DFT results

| Compound | Symmetry | Case | Method | Volume [Å³ per atom] |
|---|---|---|---|---|
| V2Mo2Ge3Si5 | Amm2 | - | MACE-MPA-0 (machine-learned potential) | 13.8 |
| Ti5V2C2N5 | R3m | under biaxial strain of +1.5% in the (0001) plane | GGA-PBE | 9.7 |
| Mg3ZnO4 | P3m1 | under biaxial strain of +1.5% in the (11-20) plane | rigid-ion Morse (force field) | 12.1 |
| HfZr2CN2 | P3m1 | -3% biaxial strain in the (11-20) plane | PET-OMAD-S (machine-learned potential) | 11.5 |
| WAg | Pmma | - | GGA-PBE | 16.6 |
| TaW2ReS8 | P2/m | - | optB88-vdW | 18.6 |
| cubic aluminum phosphide | - | - | GGA-PBE | 20.9 |
| Sr2TiNbO6 | I4/m | - | BLYP | 13.2 |